GGA-PBE run on In4Tl4I3ClBr4 (space group I4mm) finished: E_f = -0.74 eV per atom